Calculated properties

1. 4H-carborundum [P63mc], silicon-site mercury (HgSi), 4H polytype, charge 0, spin 1, on the hexagonal site of Si, about Cs symmetry, nucleus: Si with 4 C at 1.84 to 1.88 Å, 1.84 Å from the atom with the most spin: DD-PBE0 on HSE06 geometries Voronoi spin population of the atom 0.002 electrons
2. monoclinic HfO2 [P21/c], Sr on Hf's site next to W on Hf's site, charge +1, spin 1/2, about C1 symmetry, nucleus: Hf with 7 O at 2.02 to 2.24 Å, 3.08 Å from the atom with the most spin: PBEsol on HSE06 geometries (remark: this charge is never the stable one) Voronoi spin population of the atom -0.004 electrons